Computed values

BaMgIn3 (I-4m2) / vdW-DF-C09 / calculated energy band gap: 0.00 eV
CaSr4Se3S2 (Cm) / sX-LDA / calculated energy band gap: 2.76 eV
SnAlGa4Ni6 (I4/mmm) / rMS-RPBEl / calculated energy band gap: 0.00 eV
Ga2In3Sb5 (I-4m2) / DFT-HSE06 / calculated energy band gap: 0.32 eV
dolomite-type BaB2SnO6, -1.5% biaxial strain in the (0001) plane, other dimensions held / DFT-PBEsol / calculated energy band gap: 4.01 eV
MgIn2Se4 (magnesium indium selenide) (I-42m), +1.6% biaxial strain in the (110) plane / HISS / calculated energy band gap: 2.33 eV
Sr3BiBr3 (Pm-3m) / DFT (LDA) / calculated energy band gap: 1.22 eV
Zr3S5Te (P3m1), -1.5% uniaxial strain along [11-20] / DFT (LDA) / calculated energy band gap: 0.00 eV
LaTeF (C2/m) / CAM-B3LYP+SOC / calculated energy band gap: 3.97 eV
Sc2Si4O11 (P-1), on the lattice of Al2Si4O11 / HSE06+D3(BJ) / calculated energy band gap: 6.08 eV
AlTi3C (Pm-3m), +2.25% uniaxial strain along [110] / HSEsol / calculated energy band gap: 0.00 eV
AuAgSn (F-43m) / DFT-PBEsol / calculated energy band gap: 0.00 eV
Sn2Ti3Zr3P (P-62m) / DFT-HSE06 / calculated energy band gap: 0.00 eV
SnZrHfSe6 (P312) / r²SCAN+D3(BJ) / calculated energy band gap: 0.18 eV
CdCu2SiSSe3 (Cm), -1.6% uniaxial strain along [100] / DFT-HSE06 / calculated energy band gap: 1.72 eV
K4HClBr2 (P2/m), +1.5% biaxial strain in the (001) plane / DFT-HSE06 / calculated energy band gap: 4.76 eV